According to r²SCAN with independent particles and HSE06's gap, where absorption reaches 1 per μm, BiCd2GaO6 (R3) (gap: HSE06, wavelength: 589, thickness: 500) (remark: 0.32 eV above the gap) has an absorption onset (α = 1 μm⁻¹) of 2.22 eV.

At the r²SCAN with independent particles and HSE06's gap, where absorption reaches 1 per μm level, PbLu3V4O16 (I-4) (gap: HSE06, wavelength: 589, thickness: 500) (remark: by direct transitions alone, 0.02 eV above the indirect gap) shows an absorption onset (α = 1 μm⁻¹) of 1.59 eV.

At the r²SCAN with independent particles and HSE06's gap, where absorption reaches 1 per μm level, Al3BC3 (P63/mmc) (gap: HSE06, wavelength: 589, thickness: 500) (remark: by direct transitions alone, 1.30 eV above the indirect gap) shows an absorption onset (α = 1 μm⁻¹) of 3.92 eV.